r²SCAN run on rhombohedral LaAlO3 (R-3c), N on O's site, charge +3, C1 symmetry, local vibrational mode: the highest of 3 found about its light atoms (remark: its lab check passed, but had no case like this) finished: harmonic ¹⁴N → ¹⁵N isotope shift for the defect N atom = -9.5 1/cm
r²SCAN run on zincblende BAs, C-Si pair (C_As–Si_B), charge 0, C3v symmetry, local vibrational mode: the 9th highest of 9, shared by the defect's C and Si, in a phonon gap (remark: its lab check passed, but had no case like this) finished: harmonic vibrational frequency shift on substituting ¹³C for the defect's ¹²C = -2.2 1/cm, harmonic vibrational frequency shift on substituting ³⁰Si for the defect's ²⁸Si = -6.3 1/cm